Formula, Space group, Case, Theory, Remark, Result, lab value
L21 Co₂FeAl, -, "Ga replacing Fe (Ga_Fe), 1-in-8 replacement", DFT (PBE), -, "unit-cell parameter a 5.701 Å; doped-site bond distance d_avg, averaged over the 8 nearest neighbours 2.494 Å; per-atom volume change ΔV/V0 0.186 %", -
half-Heusler MgCuSb, F-43m, "Zn substituting for Cu, 1 in 8", DFT (PBEsol), -, "unit-cell parameter a 6.205 Å; doped-site bond distance d_avg, averaged over the 8 nearest neighbours 2.754 Å; per-atom volume change ΔV/V0 1.925 %", -
monoclinic Ga₂Al₂As₃P, "Pm, No. 6", -, DFT (PBEsol), -, unit-cell parameter a 6.522 Å; lattice parameter b 3.960 Å; lattice constant c 6.857 Å, -
hexagonal BaPtSb, "P-6m2, No. 187", "P replacing Sb (P_Sb), 1-in-8 replacement", r2SCAN meta-GGA, -, "unit-cell parameter a 4.513 Å; lattice constant c 4.963 Å; doped-site bond distance d_avg, averaged over the 3 nearest neighbours 2.343 Å; per-atom volume change ΔV/V0 -2.192 %", -
B1 lead(II) sulfide, -, -, DFT (PBEsol), -, unit-cell parameter a 5.894 Å; ρ 7.763 g/cm^3; avg. NN distance rNN 2.947 Å; closest atom–atom distance 2.947 Å, "a = 5.936 Å (galena), density = 7.6 g/cm³ (cubic, 298 K)"
rock-salt calcium sulfide, "Fm-3m, No. 225", -, DFT (PBEsol), -, unit-cell parameter a 5.633 Å; ρ 2.681 g/cm^3; avg. NN distance rNN 2.817 Å; closest atom–atom distance 2.817 Å, "a = 5.68 Å (cF8), density = 2.602 g/cm³ (rock salt, 298 K, X-ray density)"
hexagonal Ti₃Ag, "P6₃/mmc, No. 194", -, DFT (PBEsol), -, unit-cell parameter a 5.640 Å; lattice constant c 4.802 Å; ρ 6.313 g/cm^3; avg. NN distance rNN 2.808 Å; closest atom–atom distance 2.804 Å, -
rhombohedral In₂CS, "R3m, No. 160", -, DFT (PBE), -, unit-cell parameter a 3.849 Å; lattice constant c 20.16 Å; ρ 5.271 g/cm^3; avg. NN distance rNN 2.299 Å; closest atom–atom distance 2.179 Å, -
rhombohedral Si₂CGe, "R3m, No. 160", -, DFT-LDA, -, unit-cell parameter a 3.332 Å; lattice constant c 18.04 Å, -
trinickel disulfide, -, "(10-11)-cut slab, thickness ≈ 12 Å", DFT (PBE), -, unit-cell parameter a 5.725 Å; lattice parameter b 5.791 Å; avg. NN distance rNN 2.231 Å; thickness t measured between outermost atomic centres 10.23 Å, -
Ag, Fm-3m, -, DFT (PBE), -, unit-cell parameter a 4.149 Å; ρ 10.03 g/cm^3; avg. NN distance rNN 2.934 Å; closest atom–atom distance 2.934 Å, "a = 4.089 Å (fcc, 293 K), density = 10.5 g/cm³ (pure)"
3R-tungsten disulfide, "R3m, No. 160", "Cr replacing W (Cr_W), 1-in-16 replacement", PBE+D3(BJ), doubtful, "unit-cell parameter a 3.150 Å; lattice constant c 18.10 Å; doped-site bond distance d_avg, averaged over the 6 nearest neighbours 2.321 Å; per-atom volume change ΔV/V0 -0.582 %", -
Be5Hf, P6/mmm, -, DFT (PBE), -, unit-cell parameter a 4.525 Å; lattice constant c 3.437 Å, "a = 4.534, c = 3.471 Å (CaZn5 type, X-ray diffraction)"
trigonal InGaNAs, "P3m1, No. 156", -, r2SCAN meta-GGA, -, unit-cell parameter a 3.767 Å; lattice constant c 6.180 Å, -
Mg2Cd3ZnTe6, C222, "Sb substituting for Te (next to 2 Cd, 1 Mg and 1 Zn), 8.33% Sb", DFT (PBE), -, "unit-cell parameter a 6.487 Å; lattice parameter b 19.70 Å; lattice constant c 6.476 Å; doped-site bond distance d_avg, averaged over the 4 nearest neighbours 2.771 Å; per-atom volume change ΔV/V0 0.076 %", -
Ba2ZrTiO6, Fm-3m, "Sb substituting for Zr, 1 in 4", r2SCAN meta-GGA, -, "unit-cell parameter a 8.202 Å; doped-site bond distance d_avg, averaged over the 6 nearest neighbours 2.115 Å; per-atom volume change ΔV/V0 0.244 %", -